Computed values

At the r2SCAN ΔSCF level, a vacancy–phosphorus defect pair (v_O–P_Si) in zircon-type hafnium(IV) silicate (charge -1, atom: O with 1 P at 1.65 Å and 2 Hf at 2.12 to 2.30 Å, 1.6 Å from the defect) (remark: such values missed their lab check) shows an O 1s core-level binding energy shift from the defect-free crystal of -0.46 eV, an initial-state contribution to the O 1s core-level shift relative to the perfect crystal of -0.04 eV and a final-state relaxation contribution to the O 1s BE shift from the perfect-lattice value of -0.42 eV.

At the PBEsol ΔSCF on HSE06 geometries level, an O atom (bonded to 2 Si at 1.65 to 1.67 Å with an angle of 146°; 2.0 Å from the defect's centre; 0.1 Å into the Si from the interface) at a Si dangling bond (backed by two Si and one O) with added F (charge 0; 0.2 Å into the Si from the interface) in a stack of Al2O3 film on the Si(001) substrate (remark: atoms' shifts narrowly missed their lab check; one small model of the interface; includes this model's interface dipole) shows an O 1s BE shift (reference: mean peak position inside the amorphous Al2O3, defect absent) of -0.26 eV, an O 1s ΔBE (initial-state part, ref. mean BE inside a-Al2O3 without the defect) of 0.62 eV and a final-state contribution to the O 1s core-level shift relative to the mean line inside defect-free amorphous Al2O3 of -0.88 eV.

At the r2SCAN ΔSCF on HSE06 geometries level, an O atom (bonded to 2 Al at 1.77 to 1.87 Å and 1 In at 2.16 Å; 2.4 Å from the defect's centre; 0.6 Å into the amorphous Al2O3 from the interface) at an O vacancy (charge 0; 0.4 Å into the amorphous Al2O3 from the interface) in a stack of Al2O3 on In3GaZn2O8 (both amorphous) (remark: atoms' shifts narrowly missed their lab check; one small model of the interface) shows an O 1s BE shift (reference: mean peak position inside the amorphous Al2O3, defect absent) of -0.09 eV.

According to r2SCAN ΔSCF on HSE06 geometries, an O atom (bonded to 1 H at 0.96 Å, 1 Ga at 2.17 Å, 1 Zn at 2.19 Å and 1 In at 2.28 Å; bonded to the added H; 1.0 Å into the amorphous InGaZnO4 from the interface) at an O vacancy with added H and F (charge +2; 0.1 Å into the amorphous Al2O3 from the interface) in a stack of Al2O3 on InGaZnO4 (both amorphous) (remark: atoms' shifts narrowly missed their lab check; one small model of the interface; includes a wider rearrangement of the stack) has an O 1s core-level shift relative to the same atom in the defect-free structure of 2.41 eV.

At the r2SCAN ΔSCF level, an O atom (neighbours Zn at 2.00 Å (which has 4 O), Zn at 2.01 Å (4 O), Zn at 2.06 Å (4 O), In at 2.06 Å (4 O); 2.26 Å from the defect) at an O vacancy (charge +2; the missing O was bonded to 2 In and 2 Zn; nearest metals Zn at 2.2 Å, In at 2.5 Å, In at 2.6 Å, Zn at 2.7 Å and Zn at 3.1 Å) in amorphous ternary oxide containing indium and zinc in a mole ratio of 1 to 2 (remark: not checked against measurements; a learned potential made the glass; without the cell's charged background, about 0.2 eV higher per unit of positive charge) shows an O 1s core-level binding energy shift relative to the O average in the defect-free film of 0.65 eV.

According to PBEsol ΔSCF on HSE06 geometries, an O atom (bonded to 1 Si at 1.63 Å and 1 Al at 1.69 Å with an angle of 124°; 4.7 Å from the defect's centre; 0.8 Å into the amorphous SiO2 from the interface) at interstitial H (charge -1; 2.2 Å into the amorphous Al2O3 from the interface) in a stack of Al2O3 on SiO2 (both amorphous) (remark: atoms' shifts narrowly missed their lab check; one small model of the interface; includes a wider rearrangement of the stack; includes this model's interface dipole) has an O 1s BE shift (reference: mean peak position inside the amorphous Al2O3, defect absent) of -0.35 eV, an O 1s ΔBE (initial-state part, ref. mean BE inside a-Al2O3 without the defect) of -0.68 eV and a final-state contribution to the O 1s core-level shift relative to the mean line inside defect-free amorphous Al2O3 of 0.33 eV.

According to HSE06 ΔSCF on r2SCAN geometries, an O atom (neighbours In at 2.06 Å (which has 5 O), In at 2.14 Å (5 O), In at 2.36 Å (6 O), In at 2.42 Å (6 O); 3.62 Å from the defect) at an O vacancy (charge +2; the missing O was bonded to 4 In; nearest metals In at 2.1 Å, In at 2.2 Å, In at 2.4 Å, In at 2.6 Å and In at 3.5 Å) in amorphous ternary oxide containing indium and gallium in a mole ratio of 3 to 1 (remark: not checked against measurements; a learned potential made the glass; the structure isn't a minimum in HSE06; without the cell's charged background, about 0.2 eV higher per unit of positive charge) has an O 1s core-level binding energy shift relative to the O average in the defect-free film of 0.21 eV.

According to r2SCAN ΔSCF, an O atom (bonded to 1 W at 2.03 Å and 2 Zr at 2.12 to 2.15 Å; 3.1 Å from the defect's centre; 2.2 Å into the orthorhombic Hf0.5Zr0.5O2 from the electrode's outer plane that the polarization points towards) at N on O's site (in the electrode's outer plane that the polarization points towards) in a stack of o-phase Hf0.5Zr0.5O2 with W(001) top and bottom electrodes and 6.0 added O per nm² (remark: atoms' shifts narrowly missed their lab check; one small model of the interface; the stack has a lower, rebuilt form; includes a wider rearrangement of the stack; atoms move off their sites; the shift's zero is unsure by a few tenths of an eV) has an O 1s core-level shift vs. the average line 3–5.5 Å from the metal in pristine orthorhombic Hf0.5Zr0.5O2 of -0.04 eV.